First-principles data

gas-phase oxygen transfer Rh(acac)(cod) + N2O → RhO(acac)(cod) + N2, acac: acetylacetonate, cod: 1,5-cyclooctadiene / transition-state theory with Eckart tunneling on PW6B95-D3(BJ)//ωB97X-D3(BJ) (remark: the same calculation in ωB97M-V missed its lab check on rates; needs a change of spin, so may be far slower; a far lower saddle may exist) / log10 of the HPL rate coefficient (cm³ molecule⁻¹ s⁻¹) on the triplet PES at 100 °C -38.6 / log10 of the HPL rate coefficient (cm³ molecule⁻¹ s⁻¹) on the triplet PES at 200 °C -33.1 / log10 of the HPL rate coefficient (cm³ molecule⁻¹ s⁻¹) on the triplet PES at 300 °C -29.5 / log10 of the HPL rate coefficient (cm³ molecule⁻¹ s⁻¹) on the triplet PES at 400 °C -27.0